SiSn (F-43m) was studied in r2SCAN meta-GGA, where its heat of formation equals 0.15 eV/atom.
Within PBE+U, Cs2FeGe2O6 (C2221) is found to have a heat of formation of -2.05 eV/atom.
CoCuSn8 (C222) was studied in MACE-MPA-0 (machine-learned potential), where its heat of formation equals -0.02 eV/atom.
Within PET-MAD-S 1.6 (machine-learned potential), HgTiNSb (P3m1) (remark: doubtful: it relaxed to a cell whose proportions differ from the given one's by over 8%) is found to have a heat of formation of 0.13 eV/atom.
MnFeGa2 (P4/mmm) was studied in DFT (PBE) (remark: doubtful: it includes the strain energy of another functional's geometry), where its heat of formation equals -0.07 eV/atom.
In3Al2P5 (R3m) was studied in r2SCAN meta-GGA, where its heat of formation equals -0.50 eV/atom.
Ge2Ga2O5 (P-3m1) was studied in r2SCAN+rVV10, where its heat of formation equals -1.27 eV/atom.
Within PBE+U, Cd2Fe2Ta2O9 (P-3c1) is found to have a heat of formation of -2.33 eV/atom.
Within PET-MAD-S 1.6 (machine-learned potential), V2CP (P4/mmm) is found to have a heat of formation of -0.24 eV/atom.
Nb2Ni12P7 (P-6) was studied in DFT (PBE), where its heat of formation equals -0.62 eV/atom.
Al6P5As (P3m1) was studied in DFT (PBE), where its heat of formation equals -0.60 eV/atom.
Within PBE+U, Na11Li3Ni2O9 (P1) is found to have a heat of formation of -1.49 eV/atom.
Within DFT (PBE), InGaPSb (P3m1) is found to have a heat of formation of -0.19 eV/atom.
Within MS2, perovskite SrFeO3 (remark: doubtful: it includes the strain energy of another functional's geometry) is found to have a heat of formation of -2.18 eV/atom.
wurtzite ZnS (P63mc) (started as wurtzite) was studied in MACE-MPA-0 (machine-learned potential), where its heat of formation equals -0.81 eV/atom. In experiments on ZnS (zincblende, F-43m), the formation enthalpy is -206 kJ/mol (298.15 K).
Within WC, CdHg3S4 (P3m1) (remark: doubtful: it includes the strain energy of another functional's geometry) is found to have a heat of formation of -0.28 eV/atom.
Within SevenNet-l3i5 (machine-learned potential), Pb3SnO4 (I4mm) (remark: doubtful: it includes the strain energy of another functional's geometry) is found to have a heat of formation of -1.18 eV/atom.
Within r2SCAN meta-GGA, a sheet of In2Te2S (remark: doubtful: it includes the strain energy of another functional's geometry) is found to have a heat of formation of -0.39 eV/atom.
SnGeCSe (R3m) was studied in DFT (PBEsol), where its heat of formation equals 0.71 eV/atom.
HfMoN2 (C2/m) was studied in r2SCAN+rVV10 (remark: doubtful: it includes the strain energy of another functional's geometry), where its heat of formation equals -1.32 eV/atom.
HfNbC2 (R-3m) was studied in DFT (PBE), where its heat of formation equals -0.83 eV/atom.
Sc2In3AlN6 (Fmmm) (Fmmm order with 67% unlike pairs) was studied in DFT (PBE), where its heat of formation equals -0.56 eV/atom.
In2AlP3 (P-3m1) (P3m1 order with 17% unlike pairs) was studied in LAK (remark: doubtful: it includes the strain energy of another functional's geometry), where its heat of formation equals -0.09 eV/atom.
ScAsSe2Te2 (P-6m2) was studied in MACE-MPA-0 (machine-learned potential) (remark: doubtful: it includes the strain energy of another functional's geometry), where its heat of formation equals -0.55 eV/atom.